Computed values

Formula; Symmetry; Functional; Result
B2 TiRu; -; r2SCAN meta-GGA; "α_sol (flat surface) 44 %; localised surface plasmon Q factor (−ε1/ε2) for 633 nm light 0.00; spectral reflectance at 633 nm 59 %; light transmittance τv of a layer of thickness 10 nm under daylight illumination 9 %; absolute reflectance anisotropy between polarizations at 633 nm 0 points; middle principal plasma frequency normalised by the highest 1"
2H-NbTe₂; -; r²SCAN+rVV10; "α_sol (flat surface) 62 %; a* minus b* in the CIE L*a*b* colour space -10"
LiMg₂Pd; Fm3̄m, No. 225; r2SCAN meta-GGA; "α_sol (flat surface) 18 %; localised surface plasmon Q factor (−ε1/ε2) for 633 nm light 3.35; spectral reflectance at 633 nm 87 %; light transmittance τv of a layer of thickness 10 nm under daylight illumination 55 %; absolute reflectance anisotropy between polarizations at 633 nm 0 points; middle principal plasma frequency normalised by the highest 1"
Pt₃CuAl₈; P4/mmm, No. 123; r2SCAN meta-GGA; "α_sol (flat surface) 21 %; localised surface plasmon Q factor (−ε1/ε2) for 532 nm light 1.89; spectral reflectance at 532 nm 74 %; light transmittance τv of a layer of thickness 10 nm under daylight illumination 54 %; absolute reflectance anisotropy between polarizations at 532 nm 11 points"
Mg₂CdIn; I4/mmm, No. 139; r2SCAN meta-GGA; "α_sol (flat surface) 16 %; localised surface plasmon Q factor (−ε1/ε2) for 250 nm light 4.40; spectral reflectance at 250 nm 85 %; light transmittance τv of a layer of thickness 10 nm under daylight illumination 14 %; absolute reflectance anisotropy between polarizations at 250 nm 1 points"
SrPtIn; Pnma, No. 62; r2SCAN meta-GGA; "α_sol (flat surface) 43 %; localised surface plasmon Q factor (−ε1/ε2) for 633 nm light 0.22; spectral reflectance at 633 nm 50 %; light transmittance τv of a layer of thickness 10 nm under daylight illumination 38 %; absolute reflectance anisotropy between polarizations at 633 nm 8 points; average interband ε2 from 800 to 2500 nm 30.2"
KBi₂Po₂; R3̄m, No. 166; r²SCAN+rVV10; "α_sol (flat surface) 47 %; localised surface plasmon Q factor (−ε1/ε2) for 350 nm light 0.39; middle principal plasma frequency normalised by the highest 1"
Sc2Ni4Pd2B; P4/mmm; r2SCAN meta-GGA; "α_sol (flat surface) 41 %; localised surface plasmon Q factor (−ε1/ε2) for 633 nm light 0.01; spectral reflectance at 633 nm 59 %; light transmittance τv of a layer of thickness 10 nm under daylight illumination 19 %"
Tl-1201 (TlSr₂CuO₅); -; r²SCAN+rVV10; "α_sol (flat surface) 73 %; localised surface plasmon Q factor (−ε1/ε2) for 633 nm light 0.00; spectral reflectance at 633 nm 21 %"
Na₂Li₃Hg₃; P6₃/mcm, No. 193; r2SCAN meta-GGA; "α_sol (flat surface) 21 %; localised surface plasmon Q factor (−ε1/ε2) for 633 nm light 1.94; spectral reflectance at 633 nm 81 %; light transmittance τv of a layer of thickness 10 nm under daylight illumination 41 %; absolute reflectance anisotropy between polarizations at 633 nm 7 points; middle principal plasma frequency normalised by the highest 0.78"
InSnTe₂; R3̄m, No. 166; r²SCAN+rVV10; "α_sol (flat surface) 41 %; localised surface plasmon Q factor (−ε1/ε2) for 532 nm light 0.38; spectral reflectance at 532 nm 67 %; light transmittance τv of a layer of thickness 10 nm under daylight illumination 10 %"
YNiSi₂; Cmcm, No. 63; r2SCAN meta-GGA; "α_sol (flat surface) 46 %; localised surface plasmon Q factor (−ε1/ε2) for 633 nm light 0.00; spectral reflectance at 633 nm 48 %; light transmittance τv of a layer of thickness 10 nm under daylight illumination 26 %; absolute reflectance anisotropy between polarizations at 633 nm 6 points; average interband ε2 from 800 to 2500 nm 19.8"